Calculated properties

Calculations on cubic perovskite potassium magnesium chloride with PBE yield a softest optical mode frequency at q = 0 (negative if unstable) of 54.95 cm⁻¹.

With PBEsol, we obtain for potassium palladium carbide (K2PdC2) in #164 a softest optical mode frequency at q = 0 (negative if unstable) of 52.64 cm⁻¹ and a lattice contribution to the thermal conductivity normal to the c axis at 300 K of 1.837 W m⁻¹ K⁻¹.

With PBEsol, we obtain for half-Heusler GePtTi a softest optical mode frequency at q = 0 (negative if unstable) of 198.2 cm⁻¹, an average lattice thermal conductivity at 300 K of 27.39 W m⁻¹ K⁻¹ and an average lattice thermal conductivity of the isotopically pure crystal at 300 K of 28.22 W m⁻¹ K⁻¹.

Calculations on Al2AsGaP2 in #156 (ε_biax = +2% in the (0001) plane) with PBEsol yield a softest optical mode frequency at q = 0 (negative if unstable) of 69.43 cm⁻¹, an average lattice thermal conductivity at 300 K of 34.03 W m⁻¹ K⁻¹, a lattice contribution to the thermal conductivity normal to the c axis at 300 K of 38.10 W m⁻¹ K⁻¹, a lattice thermal conductivity κL along c at 300 K of 25.90 W m⁻¹ K⁻¹ and an average lattice thermal conductivity of the isotopically pure crystal at 300 K of 34.45 W m⁻¹ K⁻¹.